DFT results

formula  system  theory  remark  result
t-Hf0.5Zr0.5O2 (110) slab in vacuum (P42/nmc, 6 cation layers)  indexing cell: 3.6 × 3.6 × 5.2 Å, cation order: alternating Hf/Zr planes, HF coverage: 2 per 26 Å² cell on each face  r2SCAN+rVV10  not checked against measurements; it may have no barrier to the lower form; only metastable  mean cation–F bond length for 2-coordinate F at the surface 2.20 Å; average Bader charge of 2-fold coordinated surface F -0.77 e; mean cation–OH bond distance for 2-fold coordinated OH at the surface 2.16 Å; avg. OH Bader charge (at the surface, bound to 2 cations) -0.64 e
isolated slab with 6 metal-atom layers built from bulk ferroelectric Pca21 ZrO2 in the (001) orientation  polar axis [001], (1×2) surface cell of 53 Å² with 3 × (F⁻ adsorbed on the P+ surface, F substituted for O on the P− surface)  r2SCAN+rVV10  not checked against measurements  ⟨M–F⟩ bond length of 2-coordinated F at the negative polar (P⁻) termination 2.17 Å; mean net atomic charge from Bader analysis for fluorine bonded to 2 cations on the face at the negative end of the polarisation -0.76 e; ⟨M–O⟩ bond length of 2-coordinated O at the negative polar (P⁻) termination 1.98 Å; mean net atomic charge from Bader analysis for oxygen bonded to 2 cations on the face at the negative end of the polarisation -1.23 e; ⟨M–O⟩ bond length of 3-coordinated O at the negative polar (P⁻) termination 2.16 Å; mean net atomic charge from Bader analysis for oxygen bonded to 3 cations on the face at the negative end of the polarisation -1.33 e
a free-standing (110) film of 2 cation layers cut from tetragonal (P42/nmc) HfO2  indexed on a 3.6 × 3.6 × 5.2 Å cell, with 2 × (O replaced by 2 F) on each face per 26 Å² cell  r2SCAN+rVV10  not checked against measurements; the film left that phase as it relaxed, and what it became depends on the search  mean cation–F bond length for 2-coordinate F at the surface 2.10 Å; average Bader charge of 2-fold coordinated surface F -0.74 e; mean cation–O bond length for 3-coordinate O at the surface 2.06 Å; average Bader charge of 3-fold coordinated surface O -1.28 e